Computed values

N12-SX predicts that Cu2BiSbS2F4 (Amm2, orthorhombic) (remark: doubtful: it includes the strain energy of another functional's geometry) has an energy of mixing from CuBiSF2 and CuSbSF2 in the Cmcm structure of 5.698 meV/atom.